InGaZnO4 (amorphous, quench rate = 270 K/ps), In atom (bonded to 5 O at 2.08 to 2.25 Å), non-defective cell, melt-quench realization 5 / r²SCAN (remark: such values missed their lab check, which had only other elements; a learned potential made the glass) / ¹¹⁵In NMR quadrupolar coupling parameter C_Q: 247 MHz / η (EFG): 0.72
reaction Ir(C2H4)2(Cp)* → Ir(C2H4)(Cp)* + C2H4* on Ir(211) / harmonic transition-state theory on RPBE//rev-vdW-DF2 (remark: it probably has a faster way to split) / base-10 logarithm of the forward reaction rate constant in s⁻¹ at 200 °C: 13.0 / base-10 logarithm of the forward reaction rate constant in s⁻¹ at 300 °C: 13.1 / base-10 logarithm of the forward reaction rate constant in s⁻¹ at 400 °C: 13.1 / log10 k_b (s⁻¹ per site, unit coverages) at 300 °C: -6.1 / log10 γ at 300 °C, γ = reaction probability per gas-surface collision: 0.0
the aqueous equilibrium [Cu(C2O4)(H2O)4] ⇌ [Cu(C2O4)(OH)(H2O)2]⁻ + H2O + H⁺, ligand, in any protonation state: oxalate / ωB97M-V/SMD//B3LYP-D4 with no outer waters and a literature proton hydration energy (remark: this method missed its lab check; the method's mean absolute error on like measurements is 4.1 log units) / pK_a at 25 °C: 6.9 / standard-state reaction Gibbs free energy (25 °C): 39.3 kJ mol⁻¹
bare W(110), MoCl5 adsorbed, 1.13 nm² cell / r2SCAN+rVV10 (remark: a lower, reacted state exists) / adsorption-induced change in cell dipole moment, positive with the positive end outward: -0.40 e Å / work function change ΔΦ on adsorption: 0.64 eV / zero-point energy (ZPE) contribution to the adsorption energy: 0.01 eV / harmonic adsorption entropy at 250 °C and 1 bar: -198 J/(mol K)
CH2C(CH2)CO/Ru(10-11) / optB88-vdW//rev-vdW-DF2 (remark: the same calculation in rev-vdW-DF2 missed its lab check) / formation energy E_f with respect to gaseous CH4, H2O and H2: 3.07 eV
Pd/Si-terminated Fe2P-type Pd2Si(10-10) with a flat, clean surface, primitive surface unit cell / LAK + Boltzmann transport (remark: the same calculation in r2SCAN missed its lab check on pure metals) / diffusivity of surface scattering, 1 - p (0 if perfectly specular): 0.399 / ⟨Δρ·d⟩ per surface, average over current directions, thick film: 12.07 μΩ cm nm / thickness-normalized surface resistivity contribution, Δρ·t per surface, thick film, [0001] current direction: 5.30 μΩ cm nm / thickness-normalized surface resistivity contribution, Δρ·t per surface, thick film, [1-210] current direction: 18.88 μΩ cm nm / unrelaxed 1 − p, with p the Fuchs specularity parameter (0 for specular reflection): 0.393 / surface-scattering contribution to the resistivity–thickness product per surface, thick-film limit, for fully diffuse scattering (p = 0): 30.28 μΩ cm nm
MoS2 monolayer with Cl on 2.9 S sites per nm², removal of one surface atom as SCl2(g), 1.40 nm² slab cell / HSE06//r2SCAN+rVV10 (remark: not checked against measurements; an upper bound) / E_rem, lowest value among the sites found, any ligands sourced from the surface: 5.65 eV
Sn–Ba pair (neutral atoms, isolated), lowest potential curve found, separated-atom asymptote set to zero / scalar-relativistic CCSD(T) (remark: not checked against measurements) / E_int at R = 1 Å: 319.4 eV / E_int at R = 1.1 Å: 210.5 eV / E_int at R = 1.2 Å: 142.8 eV / E_int at R = 1.3 Å: 98.99 eV / E_int at R = 1.4 Å: 69.44 eV / E_int at R = 1.5 Å: 48.87 eV
bare TiN(100) surface, reaction Ta(NMe2)5 → Ta(NMe2)4* + NMe2* (Ta(NMe2)5 = pentakis(dimethylamido)tantalum), in-plane cell area 1.16 nm² / RPBE//r2SCAN+rVV10 (remark: not checked against measurements) / energy of the adsorbed products relative to the separated reactants, with surface annealing: 2.24 eV
amorphous InGaZnO_x (In/Ga/Zn molar ratio 1/3/2), O atom (bonded to 2 Ga and 1 Zn; 3.99 Å from the defect) at interstitial H (charge -1; as H on metal; nearest metals Zn at 1.8 Å, In at 1.9 Å, Ga at 2.7 Å, In at 3.2 Å and Ga at 3.2 Å) / HSE06 on r2SCAN geometries (remark: such values missed their lab check; a learned potential made the glass; usually not the lowest form at this charge) / ¹⁷O quadrupole coupling constant (C_Q): 6.58 MHz
MgO (magnesium oxide), point defect P_O, q = -1 / r²SCAN / phosphorus–magnesium distance for the 6 closest magnesium neighbors: 2.26 angstrom / longitudinal force constant Φ_L(P–Mg) for the 6 Mg atoms nearest to P: 10.2 eV/Å²
amorphous InGaZnO_x (In/Ga/Zn molar ratio 2/2/1), O atom (bonded to 3 In and 1 Ga; to 2 In and 1 Ga without the defect; 3.78 Å from the defect) at interstitial H (charge -1; as a hydroxyl; nearest metals In at 2.6 Å, In at 2.6 Å, In at 2.7 Å, Ga at 2.8 Å and In at 2.8 Å) / HSE06 on r2SCAN geometries (remark: such values missed their lab check; a learned potential made the glass; it may ionize in a larger cell; metals trap two of the electrons, and in HSE06 such forms are almost never as stable as charge +1; the sign means little, as η is near 1) / ¹⁷O quadrupole coupling constant (C_Q): 3.89 MHz
surface reaction CH3CHC(O)CHCHCCH* + O* ⟶ CH2CHC(O)CHCHCCH* + OH* on the Mo(110) slab / harmonic transition-state theory on rev-vdW-DF2 (remark: this method missed its lab check on barriers) / log10 k_fwd (s⁻¹ per site, unit coverages) at 200 °C: -1.0 / log10 k_fwd (s⁻¹ per site, unit coverages) at 300 °C: 1.4 / log10 k_fwd (s⁻¹ per site, unit coverages) at 400 °C: 3.0 / log10 k_b (s⁻¹ per site, unit coverages) at 300 °C: 6.1
reaction Al(Me-amd)Cl2* → AlCl2* + Me-amd* on Al-terminated RuAl(100), Me-amd: N,N'-dimethylacetamidinate / harmonic transition-state theory on rev-vdW-DF2 (remark: this method missed its lab check on barriers) / base-10 logarithm of the forward reaction rate constant in s⁻¹ at 200 °C: -1.4 / base-10 logarithm of the forward reaction rate constant in s⁻¹ at 300 °C: 1.3 / base-10 logarithm of the forward reaction rate constant in s⁻¹ at 400 °C: 3.2 / log10 k_b (s⁻¹ per site, unit coverages) at 300 °C: 4.0 / log10 γ at 300 °C, γ = reaction probability per gas-surface collision: 0.0
reaction Mo(N(CH3)2)2(NH)* → Mo(N(CH3)2)2* + NH* on Mo/N-terminated β-Mo2N(001) / rev-vdW-DF2 (remark: this method missed its lab check) / activation energy (E_a) relative to the adsorbed reactant state: 1.17 eV
CF adsorbed on bare α-Al2O3(0001), coverage 0.73 per nm², reacted: split into C (on Al and O) and F (on Al), 1 C-F bond opened / rev-vdW-DF2//r2SCAN+rVV10 (remark: not checked against measurements; other products may be lower) / reactive adsorption energy from the gas (negative if exothermic): -2.74 eV
GaF3(01-12) at its fivefold site, ligand transfer F* + SiHCl(CH3)2 → Cl* + SiHF(CH3)2, which hands Cl to a top Ga atom (originally bonded to 5 F), 2.01 nm² cell / r2SCAN+rVV10 (remark: not checked against measurements; the ligand ends on another atom) / energy of reaction between the separated reactants and the separated products: -0.60 eV / energy of the desorbed gaseous product relative to its adsorbed state: 0.80 eV
dried a-SiO2 with strained, exposed Si atoms and 1.4 free OH groups per nm², C atom (in C2H6In; bonded to 3 H and In; one of 2 alike) of reacted InMe3 (split into C2H6In (on O) and CH3 (on Si)), adsorption density 0.69 nm⁻² / HSE06 ΔSCF on r2SCAN+rVV10 geometries (remark: not checked against measurements; one small patch, and a learned potential made the glass; the surface is metastable, as it has a lower form; other products may be lower) / C 1s core-level shift relative to C bonded to 3 H and In in gas-phase InMe3: 0.34 eV
amorphous ZrO2 on amorphous Al2O3, O atom (bonded to 1 Al at 1.85 Å and 2 Zr at 2.04 to 2.15 Å; 2.9 Å from the defect's centre; 1.7 Å into the amorphous ZrO2 from the interface) at an O vacancy (charge 0; 3.1 Å into the amorphous ZrO2 from the interface) in a stack / PBEsol ΔSCF on HSE06 geometries (remark: atoms' shifts narrowly missed their lab check; one small model of the interface; includes a wider rearrangement of the stack) / O 1s chemical shift relative to the same atom in the absence of the defect: 0.29 eV / initial-state contribution to the O 1s core-level shift relative to the same atom without the defect: 0.36 eV / final-state component of the O 1s CLS vs. the same atom in the defect-free cell: -0.07 eV
aqueous exchange reaction with reactants H2SO4 + Ti(OH)3(NHTi(OH)3) and products Ti(OH)3(OS(O)2(OH)) + Ti(OH)3(NH2), 1 mol dm⁻³ in pure water, undissociated forms, no explicit solvent / LC-ωPBE-D3(BJ)/SMD//B3LYP-D4 (remark: checked against only a few measurements) / free energy of reaction ΔG_r (T = 25 °C): -99.6 kJ mol⁻¹
uncovered (111) face of CoSi2 with a terminal silicon–cobalt–silicon trilayer, surface Co atom (bonded to 7 Si, and to Cl of the adsorbate; 0.5 Å below the adsorbate-free surface's top heavy atom; one of 2 alike) beside reacted SOCl2 (split into OS (on Co and Si) and 2 × Cl (on Co and Si)), adsorption density 0.91 nm⁻² / PBEsol ΔSCF on r2SCAN+rVV10 geometries (remark: its lab check passed, but had no case like this; other products may be lower) / Co 2p3/2 binding energy shift relative to the substrate peak: -0.25 eV
freestanding ZrO2 membrane with (101) faces and 8 cation layers, derived from the tetragonal P42/nmc polymorph, indexed with a = 3.6 Å, b = 3.6 Å, c = 5.2 Å, 4 × (O → 2 F) per 45 Å² surface cell on each side / r2SCAN+rVV10 (remark: not checked against measurements; it may have no barrier to the lower form; only metastable) / interlayer spacing between cation layers 7 and 8 (numbered from the surface with the higher vacuum level): 3.117 angstrom
gas-phase dissociation of the weakly bound complex BCl3(AsH3)⁻ into BCl2(AsH3) and Cl⁻ / ωB97M-V//ωB97X-D3(BJ) (remark: not checked against measurements) / D(0 K): 3.01 eV
the gas-phase reaction CH3N(CH3)CH2CHCH2 → N(CH3)2 + CH2CHCH2 / RPBE//PBE0-D3(BJ) (remark: not checked against measurements) / ΔH_rxn at 298 K: 203.2 kJ mol⁻¹
the gas-phase dissociative ionization e⁻ + GeF2Br → GeFBr⁺ + F + 2 e⁻ / B2GP-PLYP-D3(BJ)//ωB97X-D3(BJ) (remark: not checked against measurements) / E_th (thermochemical, 0 K): 13.43 eV
4H-SiC(0001), with one OH on each top Si atom, etch step (*C)3Si(OH) + HF(g) → (*C)2SiF(OH) + *CH (HF breaking the Si-C back bond), 0.98 nm² cell / r2SCAN+rVV10 (remark: on the hexagonally stacked one of this polytype's two terraces) / new Si-F bond length in the product: 1.60 angstrom / new C-H bond length in the product: 1.08 angstrom
non-crystalline Ga2O3, O atom (bonded to 3 Ga; 3.82 Å from the defect) at an O vacancy (charge +2; the missing O was bonded to 3 Ga; nearest metals Ga at 2.2 Å, Ga at 2.4 Å, Ga at 2.7 Å, Ga at 3.4 Å and Ga at 3.5 Å) / HSE06 on r2SCAN geometries (remark: such values missed their lab check; a learned potential made the glass) / ¹⁷O quadrupole coupling constant (C_Q): 5.55 MHz
gaseous InF3(PMe3), name: trifluoro(trimethylphosphine)indium / ωB97M-V without VV10//ωB97X-D3(BJ) (remark: not checked against measurements) / isotropic static electronic polarizability: 14.1 Å³
a free-standing (100) film of 8 cation layers cut from tetragonal (P42/nmc) HfO2, indexed on a 3.6 × 3.6 × 5.2 Å cell, 1×2 cell, bare / r2SCAN+rVV10 (remark: the same calculation in HSE06 missed its lab check; it may have no barrier to the lower form; only metastable; the k-mesh can miss a band edge) / ionization energy (IE) from the bulk VBM to the higher of the two faces' vacuum levels: 7.27 eV / ionization energy from the bulk VBM at the surface with the lower vacuum level: 6.80 eV
rutile TiO2 with 2 Al for Ti and 1 O vacancy in 16 formula units, lowest arrangement found, (110) film strained 50% of the way to the lattice of RuO2, space group Cm / r2SCAN+rVV10 (remark: not checked against measurements; the rutile cell can't hold a distortion that may lower it; for one orientation of the dopants) / O character of the VBM: 0.99 / normalized projection of the CBM onto Ti atoms: 0.95 / normalized projection of the CBM onto O atoms: 0.05
cyclic adsorbate cyclo[C(CHCH2)CHCHCHCH] on a Ni(111) slab / RPBE//rev-vdW-DF2 (remark: the same calculation in rev-vdW-DF2 missed its lab check) / ΔE_f [CH4(g)/H2(g) reference]: 8.67 eV
alpha-silicon nitride [P31c], point defect Cr_Si, Wyckoff position 6c, coordinated by 4 N at an average distance of 1.74 Å / DD-RSH-CAM (remark: a lower state may be missing; less sure for a partly filled d or f shell; this method missed its lab check) / (−1/−2) double acceptor level above the valence band: 5.02 eV / (−1/−2) double acceptor level below the conduction band: 2.24 eV